vacancy-compensated Y-doped Pca2₁ ZrO2, Y on 6.25% of cation sites and vacancies on 1.56% of O sites, one Zr30Y2O63 quasi-random supercell as a single-domain (001) film, equibiaxial strain of +3%, Voigt axes set with 1 on the long axis and 3 on the polarization vector counted from the fluorite structure / DFT (LDA) (remark: not checked against measurements) / piezoelectric modulus e33 -2.41 C/m² / piezoelectric modulus e31 -2.64 C/m² / piezoelectric modulus e32 -2.05 C/m² / piezoelectric modulus e15 -0.53 C/m² / piezoelectric modulus e24 0.50 C/m²
polar Pca2₁ phase of HfO2 doped with N on 9.38% of anion sites and compensated by vacancies on 4.69% of O sites, σ = 0, Hf32O55N6 simulation cell, monodomain, direction 1 = longest axis, direction 3 = +P defined from the fluorite structure / r²SCAN+rVV10 (remark: not checked against measurements) / stiffness coefficient C44 79 GPa / stiffness coefficient C55 75 GPa / stiffness coefficient C66 105 GPa
fluorinated (0001)-oriented alpha-phase Al2O3, fluorine areal density 15.3×10¹⁴ cm⁻², ligand transfer F* + CCl4 → Cl* + CFCl3, which hands Cl to a top Al atom (originally bonded to 3 O and 3 F), surface unit cell of 1.37 nm² / r²SCAN+rVV10 (remark: a surface atom is also pulled from its site; the product has a lower form) / zero-point contribution to the reaction energy with reactants and products both at infinite separation 0.00 eV
gas-phase dissociative ionization e⁻ + LaCl2(OiPr) → LaCl2⁺ + OiPr + 2 e⁻ / B2GP-PLYP-D3(BJ)//ωB97X-D3(BJ) (remark: not checked against measurements) / E_th (thermochemical, 0 K) 11.01 eV
methylated amorphous SiO2 as a model for SiOCH, with 2.8 Si–CH3 nm⁻² and 1.4 OH nm⁻², reaction O-H* + SiMe2(C2H4CF3)(NMe2) → O-SiMe2(C2H4CF3)* + HNMe2 (SiMe2(C2H4CF3)(NMe2) = (dimethylamino)dimethyl(3,3,3-trifluoropropyl)silane), 1.45 nm² supercell, gas pressure 10 Pa / transition-state theory on rev-vdW-DF2//r²SCAN+rVV10 (remark: this method missed its lab check on sticking probabilities; one patch of a glass that a learned potential made; the slab may have a lower form) / Arrhenius activation energy of the surface reaction starting from the adsorbed state at 250 °C 0.55 eV / base-10 logarithm of the unimolecular rate constant from the adsorbed state in s⁻¹ at 250 °C 6.1 / lg(k_rev/s⁻¹), T = 250 °C -0.3 / log10 of the fraction of impinging molecules that react at 250 °C -5.2
CaF2 surface with (111) orientation, ligand transfer F* + BCl3 → Cl* + BFCl2, which hands Cl to a top Ca atom (originally bonded to 7 F), surface unit cell of 1.52 nm² / r²SCAN+rVV10 / ZPE contribution to the adsorption energy of the unreacted adsorbed state 0.05 eV / zero-point contribution to the reaction energy with reactants and products both at infinite separation 0.03 eV
gaseous SiF2(OSiMe3), name: difluoro(trimethylsiloxo)silicon / binary-encounter-Bethe (BEB) theory on Hartree-Fock orbitals with an ωB97M-V threshold (remark: not checked against measurements) / ⟨σ_ion v⟩ for Maxwellian electrons at kT_e = 2 eV 2.1e-16 m³/s / ⟨σ_ion v⟩ for Maxwellian electrons at kT_e = 3 eV 2e-15 m³/s / ⟨σ_ion v⟩ for Maxwellian electrons at kT_e = 5 eV 1.5e-14 m³/s / ⟨σ_ion v⟩ for Maxwellian electrons at kT_e = 10 eV 9.3e-14 m³/s
amorphous Ga-Zn oxide (Ga:Zn = 5:1), O atom (bonded to 3 Ga; 2.31 Å from the defect) at an O vacancy (charge +2; the missing O was bonded to 4 Ga; nearest metals Ga at 1.9 Å, Ga at 2.1 Å, Ga at 2.2 Å, Ga at 2.4 Å and Ga at 3.6 Å) / DFT (r2SCAN) (remark: not checked against measurements; a learned potential made the glass; without the cell's charged background, about 0.2 eV higher per unit of positive charge; with the core hole its sign may differ) / initial-state chemical shift of the O 1s binding energy from its mean in the defect-free film 0.66 eV / initial-state contribution to the O 1s binding energy shift, referenced to the same atom with no defect present 0.66 eV
surface reaction SiBrCl_ads → SiCl_ads + Br_ads on C54-type TiSi2(131) terminated by both Si and Ti atoms (axis convention a < b < c) / RPBE//rev-vdW-DF2 (remark: not checked against measurements) / ΔE_r (each adsorbed species calculated separately) -0.35 eV
InGaZnO4 in the amorphous phase, Zn atom (with a share of the trapped electrons; neighbours O at 2.03, 2.04 and 2.13 Å; nearest metal Ga at 2.56 Å; 1.8 Å from the defect) at an O vacancy (charge 0; the missing O was bonded to 1 In, 1 Ga and 1 Zn; nearest metals Ga at 1.7 Å, Zn at 1.8 Å, In at 2.4 Å, Zn at 3.2 Å and In at 3.4 Å) / DFT (r2SCAN) (remark: such values missed their lab check; a learned potential made the glass) / ⁶⁷Zn quadrupolar coupling constant C_Q 15.4 MHz / quadrupolar asymmetry 0.06
non-crystalline In-Ga oxide of metal composition In:Ga = 1:1, O atom (bonded to 2 In and 1 Ga; 1.88 Å from the defect) at interstitial H (charge -1; as a hydroxyl; nearest metals Ga at 2.5 Å, In at 2.6 Å, Ga at 2.8 Å, In at 3.2 Å and In at 3.3 Å) / LAK on r²SCAN geometries (remark: such values missed their lab check; a learned potential made the glass; metals trap two of the electrons, and in HSE06 such forms are almost never as stable as charge +1) / nuclear quadrupole coupling constant C_Q of ¹⁷O -4.45 MHz
MoH2(EtCp)2 adsorbed on Mo(110) / optB88-vdW//rev-vdW-DF2 (remark: the same calculation in rev-vdW-DF2 missed its lab check on binding energies) / adsorption free energy in the harmonic approximation at 200 °C and 10 Pa -3.34 eV / adsorption free energy in the harmonic approximation at 300 °C and 10 Pa -3.04 eV / adsorption free energy in the harmonic approximation at 400 °C and 10 Pa -2.76 eV
bare W(110) vs. amorphous Si3N4, NH2 and NH densities 4.3 and 4.3 nm⁻², initial uptake of MoCl5 after the inhibitor trimethoxy(phenyl)silane (100 Pa; a layer with a one-molecule gap in each cell wherever it stays), precursor partial pressure 10 Pa / transition-state theory on rev-vdW-DF2//r²SCAN+rVV10 (no better than guessing on published processes) (remark: this method missed its lab check on sticking probabilities; first steps on ideal surfaces, not a film's selectivity; one patch of a glass that a learned potential made; the slab has a lower form; this approach missed its lab check on selectivity; uptake on Si3N4 may be too high; uptake on W(110) may be too high) / log10 of the uptake rate ratio of W(110) to Si3N4 at 250 °C 0.0 / log10 of the uptake rate ratio of W(110) to Si3N4 at 400 °C 0.5
sinoite (disilicon dinitride oxide), Cu-on-Si substitution, charge -1, spin 1, about C1 symmetry, nucleus: Cu with 1 O at 1.82 Å and 3 N at 1.87 to 1.91 Å, part of the defect and with the most spin / DD-PBE0 on HSE06 geometries (remark: not checked against measurements) / ⁶³Cu NQCC (eQV_zz/h) -50.2 MHz
C (Fd-3m), O on C's site, in its lowest form at each charge / hybrid DFT (HSE06) / relaxation volume at charge -1, Fermi level at the top of the valence band 4.7 Å³ / V_rel (q = -1, E_F = CBM) 3.9 Å³ / min. slope of formation energy vs. (001) biaxial tensile strain across orientational variants of the defect, q = -1, E_F = VBM -328 meV/% / maximum dE_f/dε over defect orientations for biaxial tensile strain in the (001) plane, q = -1, E_F at the VBM -80 meV/% / minimum ∂E_form/∂ε over orientations, uniaxial tension along [110] with lateral relaxation, charge state -1, Fermi level at E_v -184 meV/% / upper limit over orientations of the formation energy vs. tensile strain slope, uniaxial stress along [110], charge -1, Fermi energy at the valence band edge 70 meV/%
zinc-blende Ge0.5Si0.5, Zn-on-Si substitution, modeled as ordered, q = -2 defects at 1E20/cm³, no phonon scattering by electrons or holes / PBEsol (partly with r²SCAN force constants) + T-matrix and Boltzmann transport (remark: the same calculation in r2SCAN missed its lab check on dopants that give free carriers; the real, disordered material conducts heat much less well) / 200 K lattice thermal conductivity 75.6 W m-1 K-1 / 400 K lattice thermal conductivity 41.1 W m-1 K-1 / 600 K lattice thermal conductivity 29.3 W m-1 K-1
the reaction SiCl2F2* → SiCl2F* + F* on Si-terminated PtSi(011) (axes b < a < c) / rev-vdW-DF2 (remark: this method missed its lab check) / E_TS − E_IS, with the adsorbed reactant as initial state 0.80 eV / E_a,app (from the gas-phase reactant) 0.48 eV
Ru(EtCp)2 adsorbed on amorphous Si3N4 with 4.3 NH2 and 4.3 NH per nm², molecularly adsorbed at 0.86 per nm² / ωB97M-V//r²SCAN+rVV10 (remark: not checked against measurements; one small patch, and a learned potential made the glass; the surface is metastable, as it has a lower form) / adsorption energy (negative if bound) -1.06 eV
ferroelectric lithium metaniobate, Ga-on-Li substitution, Δμ_i = 0 for all elements, relative to the elemental phases / rev-vdW-DF2 with HSE06 band edges (remark: not checked against measurements) / midgap formation energy -0.12 eV / equilibrium charge state for a mid-gap Fermi level 2 e
Sn at the coincidence interface of Cu(111) with C-terminated 3C-SiC(-1-1-1), substituting on the most open Cu site, one solute atom per 0.72 nm², matched at 13:9 surface cells, rotated by 13.9°, SiC strained by -1.4% and -1.4% / DFT (r2SCAN) (remark: not checked against measurements; an idealized interface, with no sites tried inside the SiC) / ΔE_seg (bulk Cu substitutional reference, negative = exothermic segregation) -0.03 eV
otherwise H-terminated Si0.25Ge0.75(001)-(2×1), gain peak (mostly the symmetric Ge-H stretch of GeH3 bonded to Si) in the infrared difference spectrum (after less before, reacting groups only, field normal to the surface, 20 cm-1 line width) of the step Ge2H6(g) → GeH3* + GeH3* (at the two atoms of one dimer (bare Si and bare Si)), 2.5 nm² supercell / r²SCAN+rVV10 (remark: the product may have lower forms) / band position (harmonic approximation) 2119 cm-1
the gas-phase reaction HCOOH → CO2 + H2 / ωB97M-V//PBE0-D3(BJ) (remark: not checked against measurements) / reaction enthalpy Δ_rH at T = 298 K -9.1 kJ mol⁻¹
clean ruthenium (0001) surface, reaction AlMe2(OiPr) → AlMe(OiPr)* + Me* (AlMe2(OiPr) = isopropoxodimethylaluminium) at a full inhibitor layer of butanethiol (bound by BuSH → C4H9S* + ½ H2; 5.7 per nm²), 1.57 nm² supercell, gas pressure 10 Pa / transition-state theory on optB88-vdW//r²SCAN+rVV10 (remark: not checked against measurements; an unconfirmed saddle; the inhibitors move aside, over an unknown barrier; with estimated vibrations) / base-10 logarithm of the unimolecular rate constant from the adsorbed state in s⁻¹ at 250 °C -14.1
aluminium nitride (P63mc, no. 186), periodically ordered alloy containing 1 Si_Al per 8 Al lattice sites, hexagonal wurtzite, P3m1-symmetric Al7SiN8 cell with no net charge, stretched along [0001], free of lateral and shear stress / DFT (r2SCAN) (remark: run without spin, though a magnetic state lies lower at the highest stress) / lateral strain ε_lat normal to the plane containing the load axis and [2-1-10] at 13.8% longitudinal tensile strain -1.8 % / lateral strain ε_lat normal to the plane containing the load axis and [2-1-10] at 15% longitudinal tensile strain -1.8 %
anatase TiO2 with 1 N for O and 1 interstitial H in 8 formula units, lowest arrangement found, stress-free, space group Cm, the ideal anatase cell's axes a ≤ b / r²SCAN+rVV10 (remark: not checked against measurements; includes local shifts around the defects) / mean polar displacement Δ_Ti along a 0.021 angstrom / mean polar displacement Δ_Ti along b 0.000 angstrom / average polar displacement of Ti along c 0.004 angstrom / polarization P from ionic displacements and formal charges 3.8 μC cm⁻²
anatase TiO2 with 4 Y for Ti and 2 O vacancies in 8 formula units, lowest arrangement found, stress-free, space group C2/c, the ideal anatase cell's axes a ≤ b / r²SCAN+rVV10 (remark: not checked against measurements; the anatase cell is probably only metastable; the anatase cell is partly reconstructed) / a-axis lattice constant 3.663 angstrom / b-axis length 3.988 angstrom / c-axis lattice constant 10.921 angstrom / volume per formula unit 39.79 Å³ / maximum absolute deviation of the lattice angles α, β, γ from 90° 4.0 degrees
reaction SiH2N(C(CH3)(NCH(CH3)2))(CH(CH3)2)* → iPr-amd* + SiH2* on Ni/Si-terminated NiSi(010) (axes b < a < c), iPr-amd: N,N'-diisopropylacetamidinate / harmonic transition-state theory on optB88-vdW//rev-vdW-DF2 (remark: the same calculation in rev-vdW-DF2 missed its lab check on barriers) / log10 of the rate constant of the forward reaction in s⁻¹ at 200 °C 4.0 / log10 of the rate constant of the forward reaction in s⁻¹ at 300 °C 5.5 / log10 of the rate constant of the forward reaction in s⁻¹ at 400 °C 6.6 / base-10 logarithm of the per-site reverse rate constant in s⁻¹ at 300 °C and unit coverages 0.0
CH2CHCH2 adsorbed on Cu(111) / optB88-vdW//rev-vdW-DF2 (remark: the same calculation in rev-vdW-DF2 missed its lab check) / formation energy relative to CH4(g) and H2(g) 2.89 eV
HfNi2Si2 (I4/mmm), r2SCAN structure / DFT (r2SCAN) / product of bulk resistivity and electron mean free path for current along a, with constant mean free path 11.9 ×10⁻¹⁶ Ω m² / product of bulk resistivity and electron mean free path for current along c, with constant mean free path 7.15 ×10⁻¹⁶ Ω m² / product of bulk resistivity and electron mean free path ρ_0λ (constant λ, conductivity averaged over directions) 9.73 ×10⁻¹⁶ Ω m²
hydrogenated amorphous silicon nitride (SiN:H) with 20% H (modelled as Si44N62H26), reaction Si-H + H2 → Si-H + H2 of one molecule with one Si-H bond, at one 1.48 Å bond picked as typical, with the attacked Si bonded to 1 H and 3 N, and the leaving H to 1 Si / r²SCAN on r²SCAN+rVV10 geometries (remark: barely checked against measurements; the glass is a bond-switching model; other bonds change too; probably about 0.2 eV too low, to judge by coupled cluster on molecules) / E(TS) − E(free molecule) − E(empty glass) 2.63 eV / barrier to reaction from the molecule's energetically most favourable state beside the bond 2.57 eV
Si(110) surface with each topmost Si atom bonded to one H atom, etch step (*Si)(*SiH)2SiF + HCl(g) → (*SiH)2SiClF + *SiH (HCl breaking the Si-Si back bond), 1.25 nm² supercell / HSE06-D3(BJ)//r²SCAN+rVV10 with a CCSD(T) cluster correction (remark: r2SCAN+rVV10 missed its lab check on barriers) / ΔE‡ relative to the adsorbed reactants 2.42 eV / transition-state energy relative to the separated reactants 2.19 eV / back-reaction barrier 2.77 eV
a-InGaZnO (In:Ga:Zn = 1:2:1), O atom (neighbours Ga at 1.86 Å (which has 4 O), Ga at 1.88 Å (4 O), Zn at 2.11 Å (4 O); 2.43 Å from the defect) at interstitial H (charge 0; as H on metal; nearest metals Zn at 1.8 Å, Ga at 2.5 Å, Ga at 2.9 Å, Ga at 3.0 Å and Ga at 3.1 Å) / LAK on r²SCAN geometries (remark: a learned potential made the glass; this form is never the stable one in HSE06) / ¹⁷O Fermi contact term -45.4 MHz / ¹⁷O HFC tensor principal value of least magnitude -33.0 MHz / principal ¹⁷O hyperfine coupling constant of intermediate magnitude -33.5 MHz / ¹⁷O hyperfine principal value (largest in magnitude) -69.6 MHz